Computed values

| Compound | Space group | System | Method | Calculated electronic band gap [eV] |
|---|---|---|---|---|
| InTi₂YC | #123 | at the lattice parameters of ScTi₂InC | PBEsol | 0.0 |
| CuGaC4P3N | R3m | - | r2SCAN | 3.2 |
| Y2Cl2I3Br | P1 | - | HSE06+D3 | 4.2 |
| TiScP₂ | #166 | 15 GPa | HSE06 | 0.0 |